Task: estimate the LAK on r²SCAN geometries result for InGaZnO4 in the R3m structure with 25% W occupancy of the In positions (dopant density 3.1×10²¹ cm⁻³) (Ga/Zn layer-ordered crystal, periodic neutral dopants, pristine r2SCAN cell, no SOC) (remark: not checked against measurements; dopant states pin the Fermi level, so the carrier count is an estimate).
Answer: dopant scattering potential for electrons (rms matrix element times cell volume, between states 1.12 Å⁻¹ apart and 2.69 eV from the band edge) 17 eV Å³

Q: What does TASK on r²SCAN geometries give for SnO2 (P42/mnm) with Si on 4.17% of the Sn sites (1.1×10²¹ cm⁻³) (periodic array of neutral dopants, at the undoped r2SCAN lattice, no spin-orbit coupling) (remark: not checked against measurements)?
A: The dopant scattering potential for electrons (rms matrix element times cell volume, between states 0.65 Å⁻¹ apart and 1.50 eV from the band edge) is 58 eV Å³.

Q: What does HSE06 on r²SCAN geometries give for SiC (polytype 3C, space group F-43m, dopant Sb, C-site dopant occupancy 3.7%, concentration 1.8×10²¹ cm⁻³) (neutral dopants in a periodic supercell, undoped r2SCAN lattice parameters, without SOC) (remark: not checked against measurements)?
A: The dopant scattering potential for electrons (rms matrix element times cell volume, between states 0.96 Å⁻¹ apart and 0.89 eV from the band edge) is 110 eV Å³.

Task: estimate the LAK on r²SCAN geometries result for the P-4m2 phase of Si3Ge with antimony substituted for 0.694% of its silicon atoms (2.5×10²⁰ dopants per cm³) (ordered alloy, periodic array of neutral dopants, site beside 2 Si and 2 Ge, at the undoped r2SCAN lattice, site symmetry mm2, no spin-orbit coupling) (remark: not checked against measurements; another form is close in energy, and other methods may prefer it).
Answer: dopant scattering potential for electrons (rms matrix element times cell volume, between states 0.38 Å⁻¹ apart and 0.18 eV from the band edge) 7 eV Å³